DFT results

Formula & Symmetry & Case & Theory & Remark & Result \\
\hline
wurtzite aluminum nitride & P63mc & Ti incorporated on the Al sublattice next to Sc incorporated on the Al sublattice, minimum-energy configuration at every charge state & HSE & not checked against measurements & formation enthalpy change ΔHf of the defect (q = -1, EF = E_VBM) at -1.5% hydrostatic volumetric strain 266 meV; formation enthalpy change ΔHf of the defect (q = -1, EF = E_VBM) at +1.5% hydrostatic volumetric strain -263 meV; formation energy at -2% (001) biaxial strain relative to the unstrained crystal, charge state -1, Fermi level at the valence band maximum 970 meV; formation energy at +2% (001) biaxial strain relative to the unstrained crystal, charge state -1, Fermi level at the valence band maximum -1005 meV; formation enthalpy change of the defect in charge state -1 with uniaxial loading along [100] to -1% strain, preferred orientation, Fermi energy at the valence-band edge 173 meV; formation enthalpy change of the defect in charge state -1 with uniaxial loading along [100] to +1% strain, preferred orientation, Fermi energy at the valence-band edge -185 meV \\
Si(111), with one Cl on each top Si atom & - & one impact of a neutral 25 eV Ar atom, incident along the normal, on a line that passes 1.72 Å from Cl 2.1 Å above the top and 1.72 Å from Si at the top, slab at 0 K, depths below the host's highest atom, negative above it & r2SCAN molecular dynamics & one trajectory, not a mean & rise in potential energy 210.6 fs into the simulation 11.55 eV; rise in potential energy 252.2 fs into the simulation 10.56 eV; rise in potential energy 672.5 fs into the simulation 4.78 eV \\
adsorbed CH3 on CoSi(100) (mixed Co/Si termination, Co precoverage 20.5 nm⁻²) & - & periodic surface cell of 1.17 square nanometres & rev-vdW-DF2 & - & net Bader charge of the adsorbate -0.30 e; ΔWF on adsorption -0.18 eV; highest-frequency harmonic mode of the adsorbate 3012 cm^-1 \\
monoclinic hafnium dioxide & - & S incorporated on the O sublattice next to C incorporated on the O sublattice, charge +1, spin 1/2, on the O site with 3 Hf at a mean 2.08 Å and the O site with 3 Hf at a mean 2.08 Å, about C1 symmetry, nucleus: Hf with 6 O at 2.04 to 2.29 Å and 1 S at 2.62 Å, 3.44 Å from the atom with the most spin & r2SCAN on HSE06 geometries & - & atomic spin population (Voronoi partitioning) 0.043 electrons \\
an O vacancy with added H near the interface of amorphous Al2O3 on amorphous SiO2 & - & 2.6 Å into the amorphous Al2O3 from interface 1 & HSE & one site in one model & total spin magnetisation in charge state -1 0.00 Bohr magnetons; length of the shortest bond formed by the H atom, with Al, charge state -1 1.577 Å; atomic charge of H in the intrinsic atomic orbital basis, charge state -1 -0.23 e \\
solid C2H9B3Cl2N4 (SMILES CN(C)B1NB(Cl)NB(Cl)N1) & - & molecular crystal in the P-1 structure, primitive cell of 4 formula units & rev-vdW-DF2 & this method missed its lab check on differences between like compounds & ZPE correction to the sublimation energy -3.0 kJ mol⁻¹ \\
reaction MoH2(Cp)* → MoH(Cp)* + H* on Si-terminated Mo5Si3(110) & - & - & harmonic transition-state theory on optB88-vdW//rev-vdW-DF2 & the same calculation in rev-vdW-DF2 missed its lab check on barriers & log10 kf(200 °C) in s⁻¹ 13.0; log10 kf(300 °C) in s⁻¹ 13.0; log10 kf(400 °C) in s⁻¹ 13.0; log₁₀(k_−1/s⁻¹), reverse step, per site with θ = 1 for each reacting adsorbate, T = 300 °C 10.1 \\
ZrSiO4 & I41/amd & Al on Si's site, charge 0, spin 1/2, about Cs symmetry, nucleus: Zr with 8 O at 2.07 to 2.30 Å, 2.22 Å from the atom with the most spin & HSE & a lower, rearranged state exists; the isotropic part lacks core polarization & ⁹¹Zr anisotropic hyperfine coupling constant b (A∥ = a + 2b) 0.61 MHz \\